DFT results

At the rigid-ion Morse (force field) level, ZrSnO4 (I4_1/a, #88) (remark: doubtful: the cell and its end members may not have kept one structure) shows an excess enthalpy over a mechanical mixture of P42/nmc SnO2 and P42/nmc ZrO2 of 11.34 meV atom⁻¹.